Simulation summary

Q: What does r²SCAN+rVV10 give for the reaction [C6H17N2Si]* + Ru(EtCp)2 → EtCp* + [C6H17N2Si]Ru(EtCp)* (Ru(EtCp)2 = bis(ethylcyclopentadienyl)ruthenium) at a full inhibitor layer of bis(dimethylamino)dimethylsilane (bound by SiMe2(NMe2)2 → SiC6H17N2* + ½ H2; 1.9 per nm²) on bare (0001) face of ruthenium (1.57 nm² periodic slab model) (remark: not checked against measurements; a structure isn't fully relaxed; from a constrained structure, not a true saddle)?
A: The E_TS relative to the separated reactants is 3.80 eV and the activation energy E_a referenced to the adsorbed state is 4.59 eV.

Task: estimate the r²SCAN+rVV10 result for the reaction O-H* + HfCl4 → O-HfCl3* + HCl at a full inhibitor layer of methanesulfonic acid (bound by MeSO3H + OH* → CH3SO3* + H2O; 3.4 per nm²), less one molecule per cell, on amorphous SiO2 with 4.1×10¹⁴ OH/cm² (1.45 nm² periodic slab model) (remark: not checked against measurements; one patch of a glass that a learned potential made; the slab has a lower form).
Answer: E_TS relative to the separated reactants -0.36 eV, activation energy E_a referenced to the adsorbed state 0.88 eV, inhibitor-induced shift in transition-state energy (inhibited minus uninhibited surface, each at its best site) 0.37 eV, E(adsorbed products) − E(separated reactants) -0.54 eV and net reaction energy with reactants and products at infinite separation -0.46 eV

Q: What does HSE06-D3(BJ)//r²SCAN+rVV10 give for the reaction Mo(C6H6)* + H2 → Mo(H2)* + C6H6 (with the co-reactant's H-H bond parted) on amorphous Si3N4 with 4.3 NH2 and 4.3 NH per nm², carrying the product of Mo(C6H6)2 → Mo(C6H6)* + C6H6 (1.16 nm² cell) (remark: not checked against measurements; a higher saddle may lie on the way; a lower path may exist; a structure isn't fully relaxed; its edge-sharing tetrahedra may be unusually reactive; its electronic state is in doubt; one patch of a glass that a learned potential made; the precursor's own reaction is doubtful; the products lie above the transition state; the saddle may be that of another motion; the slab has a lower form)?
A: The E_TS relative to the separated reactants is 1.89 eV.

Task: estimate the rev-vdW-DF2//r²SCAN+rVV10 result for the reaction Ru(EtCp)2 → Ru(EtCp)* + EtCp* (Ru(EtCp)2 = bis(ethylcyclopentadienyl)ruthenium) at a full inhibitor layer of pyridine (bound by pyridine → C5H4N* + ½ H2; 4.7 per nm²) on bare (110) face of tungsten (1.48 nm² periodic slab model) (remark: not checked against measurements; from a constrained structure, not a true saddle; the inhibitors move aside, over an unknown barrier).
Answer: E_TS relative to the separated reactants 7.65 eV, activation energy E_a referenced to the adsorbed state 8.30 eV and inhibitor-induced shift in transition-state energy (inhibited minus uninhibited surface, each at its best site) 10.54 eV